Computed values

Crystal	Space group	System	Method	Remark	Full width at half maximum of the emission band at 300 K for hole capture at charge -2 [eV]
tetragonal ordered Ga₀.₅Al₀.₅P	No. 115	vacant Ga site (Va_Ga)	r2SCAN with HSE06 band edges	further charges may be stable	0.22